At the r²SCAN level, w-boron nitride (space group P6$_3$mc) shows a maximum thickness-extensional electromechanical coupling k_t² of 2.1 %, a maximum longitudinal piezoelectric coefficient d$_{33}$ of 1.2 pC/N, a largest e$_{33}$ over all crystal orientations of 1.21 C/m², a maximum effective transverse piezoelectric coefficient e$_{31}$,f of 0.73 C/m², a maximum piezoelectric voltage constant g$_{33}$ of 18.1 mV m/N and a maximum energy harvesting figure of merit e$_{31}$,f²/ε of 8.9 GPa.

At the r²SCAN level, monoclinic nickel diphosphide (temperature: 300) shows a κ$_L$ along the highest-κ direction at 300 K (r2SCAN, BTE) of 57.76 W/(m K), a r2SCAN BTE phonon thermal conductivity κ$_{ph}$ in the direction of poorest heat conduction at 300 K of 26.50 W/(m K), a r2SCAN Boltzmann-transport lattice thermal conductivity anisotropy (highest/lowest direction) at 300 K of 2.18, an average lattice thermal conductivity κ$_L$ at 300 K without isotope scattering (Boltzmann transport equation, r2SCAN) of 47.30 W/(m K), an average phonon broadening relative to mode frequency at 300 K from the BTE with the r2SCAN functional of 0.3 % and a relative coherence contribution to the lattice thermal conductivity at 300 K (BTE, r2SCAN) of 0.0 %.